Calculated properties

According to HISS, near-interfacial V_O in an amorphous La2O3/SiO2 bilayer, both layers amorphous (3.1 Å deep in a-La2O3, measured from interface 1) (remark: one site in one model; a lower structure may be missing; the same calculation in HSE06 missed its lab check) has a (+2/+1) charge transition level above the VBM of amorphous La2O3 of 4.29 eV.